DFT results

Task: estimate the DD-PBE0 on HSE06 geometries result for Ca on Al's site next to Hf on Al's site in wurtzite AlN (P63mc) (charge +1, spin 1/2, about C1 symmetry, nucleus: N with 4 Al at 1.85 to 1.90 Å, 2.76 Å from the atom with the most spin).
Answer: isotropic ¹⁴N hfcc 4.38 MHz, dipolar hyperfine coupling T of ¹⁴N (A∥ = A_iso + 2T) 3.82 MHz, quadrupolar coupling constant CQ for nitrogen-14 -0.09 MHz and spin-up minus spin-down electron count in the atom's Voronoi cell 0.066 electrons